At the r2SCAN ΔSCF level, an O atom (neighbours Zn at 2.05 Å (which has 4 O), Zn at 2.07 Å (4 O), Zn at 2.07 Å (5 O), In at 2.16 Å (5 O)) in a-InZnO (In:Zn = 1:2) (quenched structure 6, no defects) (remark: not checked against measurements; a learned potential made the glass) shows a core-electron binding energy shift ΔCEBE of O 1s from the O mean in the defect-free film of -0.26 eV.

According to r2SCAN ΔSCF on r2SCAN+rVV10 geometries, an O atom (in C6H15O3Ti; bonded to C and Ti, and to Hf of the surface) of the adsorbed product of the step O-Ti(OiPr)3* + H2O → O-Ti(OH)(OiPr)2* + iPrOH (earlier: Ti(OiPr)4 binds at O-H and loses OiPr as iPrOH) on hydroxylated monoclinic HfO2(-111), with 2.3 terminal OH and 2.3 bridging OH per nm² (coverage 0.76 per nm²) (remark: not checked against measurements; the product may have lower forms) has an O 1s core-level shift (CLS) vs. O bonded to C and Ti in gas-phase Ti(OiPr)4 of 0.17 eV, an initial-state part of the O 1s shift (relative to O bonded to C and Ti in gaseous Ti(OiPr)4) of 1.16 eV and a final-state (screening) part of the O 1s shift (relative to O bonded to C and Ti in gaseous Ti(OiPr)4) of -0.99 eV.

At the r2SCAN ΔSCF level, an O atom (bonded to 2 W at 2.02 to 2.12 Å, 1 Zr at 2.17 Å and 1 La at 2.49 Å; bonded to the added La; 1.4 Å outside the electrode's outer plane that the polarization points towards) at La on Zr's site (2.7 Å into the orthorhombic Hf0.5Zr0.5O2 from the electrode's outer plane that the polarization points towards) in a stack of orthorhombic Hf0.5Zr0.5O2 between W(001) electrodes with 6.0 more O per nm² (remark: atoms' shifts narrowly missed their lab check; one small model of the interface; the stack has a lower, rebuilt form; includes a wider rearrangement of the stack; the shift's zero is unsure by a few tenths of an eV) shows an O 1s core-level shift vs. the average line 3–5.5 Å from the metal in pristine orthorhombic Hf0.5Zr0.5O2 of -0.17 eV.

At the LAK ΔSCF on r2SCAN geometries level, an O atom (neighbours Ga at 1.94 Å (which has 4 O), Ga at 2.00 Å (4 O), In at 2.16 Å (6 O), In at 2.52 Å (6 O); 1.98 Å from the defect) at an O vacancy (charge 0; the missing O was bonded to 1 In and 2 Ga; nearest metals In at 1.6 Å, Ga at 1.8 Å, Ga at 2.1 Å, In at 2.9 Å and In at 3.6 Å) in amorphous In-Ga-Zn oxide (In:Ga:Zn = 2:3:1) (remark: not checked against measurements; a learned potential made the glass) shows a core-electron binding energy shift ΔCEBE of O 1s from the O mean in the defect-free film of 0.11 eV.

At the HSE06 ΔSCF on r2SCAN+rVV10 geometries level, an O atom (bonded to C, and to Zr of the surface) of intact adsorbed RuCpEt(CO)2 on hydroxylated monoclinic ZrO2(-111), with 4.5 bridging OH per nm² (coverage 0.75 per nm²) (remark: not checked against measurements) shows a core-level O 1s binding-energy shift (relative to O bonded to C in gaseous RuCpEt(CO)2) of -0.29 eV.

According to HSE06 ΔSCF on r2SCAN geometries, Ge on La's site next to a vacancy of O in hexagonal La2O3 (P-3m1) (charge +3, on the O site with 6 La at 2.73 Å and the O site with 4 La at 2.37 to 2.45 Å, atom: O with 1 Ge at 1.78 Å and 3 La at 2.52 to 2.90 Å, 1.8 Å from the defect) (remark: such values missed their lab check) has an O 1s core-level shift relative to the same site in the perfect crystal of 1.54 eV and an O 1s binding energy minus its site-averaged value in the defect-free lattice of 1.67 eV.

According to PBEsol ΔSCF on r2SCAN+rVV10 geometries, an O atom (in C5H5MgO3; bonded to C and O; accepting an H bond from O; one of 2 alike) of the adsorbed product of the step O-Mg(C5H5)* + O3 → O-Mg(C5H5O3)* (earlier: MgCp2 binds at O-H and loses Cp as CpH) on OH-terminated α-cristobalite SiO2(101) bearing 4.9 single Si–OH groups per square nanometer (θ = 0.61 nm⁻²) (remark: not checked against measurements; the product may have lower forms; less sure, as electrons probably drifted into a level that the hole pulls down) has an O 1s binding energy shift relative to O bonded to O in gas-phase O3 of -3.46 eV.

At the HSE06 ΔSCF on r2SCAN geometries level, an O atom (neighbours Ga at 1.86 Å (which has 3 O), Zn at 1.96 Å (4 O), Zn at 2.02 Å (5 O), Zn at 2.03 Å (5 O); 2.9 Å from the defect) at an O vacancy (charge 0; the missing O was bonded to 1 In, 1 Ga and 2 Zn; nearest metals Ga at 1.4 Å, Zn at 1.6 Å, Zn at 1.7 Å, In at 2.7 Å and Zn at 3.3 Å) in amorphous phase of In-Ga-Zn-O with 5:1:6 cation stoichiometry (remark: not checked against measurements; a learned potential made the glass) shows a core-electron binding energy shift ΔCEBE of O 1s from the O mean in the defect-free film of 0.61 eV.

At the r2SCAN ΔSCF level, an O atom (neighbours Ga at 1.75 Å (which has 4 O), Ga at 1.82 Å (3 O); 2.9 Å from the defect) at an O vacancy holding one H (charge -1; as H on metal; the missing O was bonded to 3 Ga; nearest metals Ga at 1.9 Å, Ga at 1.9 Å, Ga at 2.0 Å, Ga at 2.6 Å and Ga at 3.2 Å) in amorphous-phase Ga2O3 (remark: not checked against measurements; a learned potential made the glass; metals trap two of the electrons; without the cell's charged background, about 0.2 eV higher per unit of positive charge) shows a core-electron binding energy shift ΔCEBE of O 1s from the O mean in the defect-free film of -0.86 eV.

At the PBEsol ΔSCF on HSE06 geometries level, an O atom (bonded to 1 Si at 1.61 Å, 1 Hf at 2.17 Å and 1 Zr at 2.35 Å; 4.1 Å from the defect's centre; 0.1 Å into the amorphous SiO2 from the interface) at an O vacancy (charge +2; 3.0 Å into the orthorhombic Hf0.5Zr0.5O2 from the interface) in a stack of layer of (100)-oriented o-Hf0.5Zr0.5O2 with an amorphous SiO2 underlayer (remark: atoms' shifts narrowly missed their lab check; one small model of the interface; the alloy is an ordered stand-in) shows an O 1s core-level shift (CLS) referenced to the same atom in the defect-free cell of 1.23 eV, an initial-state O 1s binding energy shift relative to the same atom in the defect-free structure of 1.35 eV and a core-hole screening contribution to the O 1s shift with respect to the same atom in the absence of the defect of -0.12 eV.

At the HSE06 ΔSCF on r2SCAN geometries level, an O atom (neighbours Ga at 1.84 Å (which has 4 O), Ga at 1.85 Å (4 O), Zn at 2.06 Å (5 O); H at 2.27 Å; 2.27 Å from the defect) at an O vacancy with one H 2.9 Å away (charge -1; as H on metal; the missing O was bonded to 3 In; the metals nearest to the vacant site are In at 1.9 Å, In at 1.9 Å, In at 2.0 Å, Zn at 2.9 Å and Ga at 3.5 Å) in amorphous phase of InGaZnO4 (3 K/ps quench) (remark: not checked against measurements; a learned potential made the glass; metals trap two of the electrons, and in HSE06 such forms are almost never as stable as charge +1; includes a lasting rearrangement of the glass; without the cell's charged background, about 0.2 eV higher per unit of positive charge) shows a core-electron binding energy shift ΔCEBE of O 1s from the O mean in the defect-free film of -0.09 eV.

According to r2SCAN ΔSCF on HSE06 geometries, an O atom (bonded to 2 Hf at 1.92 to 1.93 Å with an angle of 135°; 1.2 Å from the defect's centre; 2.5 Å into the amorphous HfSiO4 from the interface) at an O vacancy (charge 0; 2.8 Å into the amorphous HfSiO4 from the interface) in a stack of HfSiO4/Si(001) stack (remark: atoms' shifts narrowly missed their lab check; one small model of the interface; includes a wider rearrangement of the stack; atoms move off their sites) has an O 1s core-level shift (CLS) referenced to the same atom in the defect-free cell of -0.81 eV.

At the r2SCAN ΔSCF on HSE06 geometries level, an O atom (bonded to 2 Si at 1.61 to 1.64 Å with an angle of 149°; 2.4 Å from the defect's centre; 0.4 Å into the amorphous SiO2 from the interface) at interstitial H (charge +1; 0.6 Å into the Si from the interface) in a stack of SiO2/Si(110) stack (remark: atoms' shifts narrowly missed their lab check; one small model of the interface) shows an O 1s CLS vs. mean BE inside defect-free a-SiO2 of -0.18 eV.

According to HSE06 ΔSCF on r2SCAN geometries, an O atom (neighbours Zn at 1.98 Å (which has 4 O), Zn at 2.00 Å (4 O), Zn at 2.11 Å (2 O), In at 2.11 Å (5 O); H at 2.30 Å; 2.3 Å from the defect) at an O vacancy with one H 2.3 Å away (charge -1; as H on metal; the missing O was bonded to 1 In and 4 Zn; the metals nearest to the vacant site are Zn at 1.5 Å, Zn at 1.7 Å, Zn at 2.0 Å, Zn at 2.4 Å and In at 2.4 Å) in a-InZnO (In:Zn = 1:5) (remark: not checked against measurements; a learned potential made the glass; it may ionize in a larger cell; metals trap two of the electrons, and in HSE06 such forms are almost never as stable as charge +1; without the cell's charged background, about 0.2 eV higher per unit of positive charge) has a core-electron binding energy shift ΔCEBE of O 1s from the O mean in the defect-free film of 0.22 eV.

At the LAK ΔSCF on r2SCAN geometries level, an O atom (of a hydroxyl; neighbours Zn at 1.99 Å (which has 4 O), Zn at 2.01 Å (4 O), Zn at 2.18 Å (3 O); H at 0.992 Å; 0.99 Å from the defect) at interstitial H (charge -1; as a hydroxyl; nearest metals Zn at 2.3 Å, Zn at 2.5 Å, Zn at 2.6 Å, Zn at 2.6 Å and Ga at 2.8 Å) in a-GaZnO (Ga:Zn = 1:1) (remark: a learned potential made the glass; metals trap two of the electrons; without the cell's charged background, about 0.2 eV higher per unit of positive charge) shows a core-electron binding energy shift ΔCEBE of O 1s from the O mean in the defect-free film of 0.35 eV.

At the LAK ΔSCF on r2SCAN geometries level, an O atom (neighbours Ga at 1.82 Å (which has 4 O), Zn at 1.90 Å (4 O), In at 2.18 Å (5 O); 3.05 Å from the defect) at an O vacancy (charge 0; the missing O was bonded to 2 Ga and 1 Zn; nearest metals Ga at 1.7 Å, Ga at 1.7 Å, Zn at 2.8 Å, Ga at 3.2 Å and Ga at 3.3 Å) in amorphous phase of In-Ga-Zn-O with 1:3:2 cation stoichiometry (remark: not checked against measurements; a learned potential made the glass) shows a core-electron binding energy shift ΔCEBE of O 1s from the O mean in the defect-free film of -0.32 eV.

According to r2SCAN ΔSCF, an O atom (neighbours Ga at 1.85 Å (which has 4 O), Ga at 1.89 Å (5 O), Ga at 1.94 Å (5 O); 2.37 Å from the defect) at an O vacancy with one H 4.3 Å away (charge +1; as H on metal; the missing O was bonded to 1 In and 2 Ga; the metals nearest to the vacant site are Ga at 1.9 Å, In at 2.0 Å, Ga at 2.3 Å, In at 2.9 Å and Ga at 3.5 Å) in a-InGaO (In:Ga = 1:2) (remark: not checked against measurements; a learned potential made the glass; without the cell's charged background, about 0.2 eV higher per unit of positive charge) has a core-electron binding energy shift ΔCEBE of O 1s from the O mean in the defect-free film of -0.16 eV.

According to r2SCAN ΔSCF, an O atom (bonded to 3 Al at 1.76 to 1.83 Å; 2.5 Å from the defect's centre; 3.3 Å into the amorphous Al2O3 from the electrode's outer plane) at an O vacancy (3.7 Å into the amorphous Al2O3 from the electrode's outer plane) in a stack of Mo(110)/amorphous Al2O3/Mo(110) with an excess of 6.2 O atoms nm⁻² (remark: atoms' shifts narrowly missed their lab check; one small model of the interface; the stack has a lower, rebuilt form) has an O 1s core-level shift (CLS) referenced to the same atom in the defect-free cell of -0.13 eV.

At the PBEsol ΔSCF on r2SCAN geometries level, a pair made of a Si atom occupying a Hf lattice site and a W atom occupying a Hf lattice site in hafnium zirconium oxide HfZrO4 (#7) (polar orthorhombic phase, Hf and Zr in alternate (001) planes, charge +2, atom: O with 1 W at 1.85 Å, 2 Zr at 2.10 to 2.20 Å and 1 O at 2.39 Å, 1.9 Å from the defect) (remark: such values missed their lab check) shows an O 1s core-level shift relative to the same site in the perfect crystal of 0.55 eV and an O 1s binding energy minus its site-averaged value in the defect-free lattice of 0.78 eV.

According to HSE06 ΔSCF, an O atom (bonded to 1 Zn at 1.94 Å, 1 Ga at 1.99 Å and 1 In at 2.19 Å; 3.1 Å from the defect's centre; 2.7 Å into the amorphous In3GaZn2O8 from the interface) at an O vacancy with added N (charge -1; 0.1 Å into the amorphous In3GaZn2O8 from the interface) in a stack of a-Al2O3/a-In3GaZn2O8 stack (remark: atoms' shifts narrowly missed their lab check; one small model of the interface) has an O 1s CLS vs. mean BE inside defect-free a-In3GaZn2O8 of -0.23 eV.

According to HSE06 ΔSCF, an O atom (bonded to 1 Si at 1.70 Å and 2 Al at 1.78 to 1.86 Å; 4.0 Å from the defect's centre; 0.6 Å into the amorphous Al2O3 from the interface) at an O vacancy with added 2 H (charge +4; 2.4 Å into the amorphous Al2O3 from the interface) in a stack of a-Al2O3/a-SiO2 stack (remark: atoms' shifts narrowly missed their lab check; one small model of the interface; includes a wider rearrangement of the stack; an unsure alignment; atoms move off their sites; the passivant doesn't stay bonded at the defect) has an O 1s CLS vs. mean BE inside defect-free a-Al2O3 of 2.35 eV.

At the HSE06 ΔSCF level, an O atom (bonded to 1 Al at 1.79 Å, 2 Zn at 1.93 to 1.97 Å and 1 Mg at 2.17 Å; bonded to the added Mg; 0.5 Å into the amorphous InGaZn4O7 from the interface) at Mg on Zn's site with added H (charge +1; 2.2 Å into the amorphous InGaZn4O7 from the interface) in a stack of a-Al2O3/a-InGaZn4O7 stack (remark: atoms' shifts narrowly missed their lab check; one small model of the interface) shows an O 1s core-level shift (CLS) referenced to the same atom in the defect-free cell of 0.47 eV.

According to r2SCAN ΔSCF on HSE06 geometries, an O atom (bonded to 1 Zn at 1.99 Å and 3 In at 2.13 to 2.40 Å; 4.7 Å from the defect's centre; 4.4 Å into the amorphous InGaZn4O7 from the interface) at an O vacancy with added NH (charge 0; 1.2 Å into the amorphous InGaZn4O7 from the interface) in a stack of a-HfO2/a-InGaZn4O7 stack (remark: atoms' shifts narrowly missed their lab check; one small model of the interface) has an O 1s CLS vs. mean BE inside defect-free a-InGaZn4O7 of -0.08 eV.

According to PBEsol ΔSCF on r2SCAN geometries, F on O's site next to La on Al's site in α-Al2O3 (R-3c) (charge -1, atom: O with 3 Al at 1.83 to 1.86 Å, 1 F at 2.22 Å and 1 La at 2.59 Å, 2.2 Å from the defect) (remark: such values missed their lab check) has a change in oxygen 1s binding energy from its perfect-crystal value of -1.26 eV.

At the PBEsol ΔSCF on r2SCAN+rVV10 geometries level, an O atom (in OH; bonded to H, and to Si of the surface) of reacted H2O (split into OH (on Si) and H (on C)) on clean 4H-SiC (11-20) (θ = 0.93 nm⁻²) (remark: not checked against measurements; other products may be lower) shows an O 1s XPS peak shift in binding energy, referenced to O with 2 bonded H neighbours in H2O vapour of -3.32 eV.

At the r2SCAN ΔSCF on HSE06 geometries level, an O atom (bonded to 4 Zr at 2.18 to 2.44 Å; 4.6 Å from the defect's centre; 5.4 Å into the amorphous ZrO2 from the other interface) at an O vacancy (charge +1; spin moment 1 μB; 5.6 Å into the amorphous ZrO2 from the interface) in a stack of amorphous ZrO2 on amorphous Al2O3 (remark: atoms' shifts narrowly missed their lab check; one small model of the interface; the mean of any spin-split line; includes a wider rearrangement of the stack) shows an O 1s CLS vs. mean BE inside defect-free a-ZrO2 of 0.00 eV.

At the PBEsol ΔSCF on HSE06 geometries level, an O atom (bonded to 3 Si at 1.74 to 1.77 Å; 4.5 Å from the defect's centre; 5.7 Å into the amorphous SiO2 from the interface) at an O vacancy (charge +2; 3.2 Å into the amorphous SiO2 from the interface) in a stack of amorphous SiO2 on amorphous InGaZnO4 (remark: atoms' shifts narrowly missed their lab check; one small model of the interface; includes a wider rearrangement of the stack; atoms move off their sites; includes this model's interface dipole; not converged with the cell's size) shows an O 1s CLS vs. mean BE inside defect-free a-InGaZnO4 of 4.49 eV and an initial-state term of the O 1s XPS chemical shift, measured from the mean peak position within the amorphous InGaZnO4 layer of the model without the defect of 2.91 eV.

According to HSE06 ΔSCF on r2SCAN geometries, an O atom (of a hydroxyl; neighbours Ga at 1.98 Å (which has 4 O), Zn at 2.05 Å (4 O), In at 2.23 Å (6 O); H at 1.023 Å; 1.02 Å from the defect) at interstitial H (charge +1; as a hydroxyl; nearest metals Zn at 2.4 Å, Ga at 2.5 Å, In at 2.6 Å, In at 2.8 Å and In at 2.9 Å) in amorphous In-Ga-Zn oxide (In:Ga:Zn = 4:1:1) (remark: a learned potential made the glass; without the cell's charged background, about 0.2 eV higher per unit of positive charge) has a core-electron binding energy shift ΔCEBE of O 1s from the O mean in the defect-free film of 2.23 eV.

At the PBEsol ΔSCF on r2SCAN+rVV10 geometries level, an O atom (bonded to N of the surface) of reacted O2 (split into O (on N) and O (on Si)) on amorphous Si2N2O surface with NH2, OH and NH densities of 1.7, 3.4 and 3.4 nm⁻², respectively (θ = 0.85 nm⁻²) (remark: not checked against measurements; one small patch, and a learned potential made the glass; the surface is metastable, as it has a lower form; other products may be lower; less sure, as electrons probably drifted into a level that the hole pulls down) shows an O 1s XPS peak shift in binding energy, referenced to O with 2 bonded H neighbours in H2O vapour of -2.03 eV.

At the r2SCAN ΔSCF on HSE06 geometries level, an O atom (bonded to 2 Al at 1.78 to 1.83 Å and 1 Ga at 2.17 Å; 2.5 Å from the defect's centre; 0.9 Å into the amorphous Al2O3 from the interface) at an O vacancy (charge 0; 1.0 Å into the amorphous Al2O3 from the interface) in a stack of amorphous Al2O3 film on a β-Ga2O3(-201) substrate (remark: atoms' shifts narrowly missed their lab check; one small model of the interface; the glass has partly ordered; includes this model's interface dipole) shows an O 1s XPS binding-energy shift relative to the mean peak position in defect-free β-Ga2O3 of -0.32 eV.

According to r2SCAN ΔSCF, an O atom (bonded to 4 Hf at 2.03 to 2.81 Å; 3.4 Å from the defect's centre; 4.5 Å into the amorphous HfO2 from the electrode's outer plane) at N on O's site (1.6 Å into the amorphous HfO2 from the electrode's outer plane) in a stack of Ti3AlC(001)/a-HfO2/Ti3AlC(001) stack (remark: atoms' shifts narrowly missed their lab check; one small model of the interface; the stack's own moments are left out) has an O 1s core-level shift (CLS) referenced to the same atom in the defect-free cell of -0.12 eV.

According to PBEsol ΔSCF on HSE06 geometries, an O atom (bonded to 3 Al at 1.79 to 1.89 Å; 2.8 Å from the defect's centre; 2.6 Å into the amorphous Al2O3 from the interface) at an O vacancy (charge 0; 0.8 Å into the amorphous Al2O3 from the interface) in a stack of cation-terminated In0.5Ga0.5As(001) capped with Al2O3 (remark: atoms' shifts narrowly missed their lab check; one small model of the interface; the alloy is an ordered stand-in; atoms move off their sites) has an O 1s core-level shift (CLS) referenced to the same atom in the defect-free cell of 0.12 eV, an initial-state O 1s binding energy shift relative to the same atom in the defect-free structure of 0.33 eV and a core-hole screening contribution to the O 1s shift with respect to the same atom in the absence of the defect of -0.21 eV.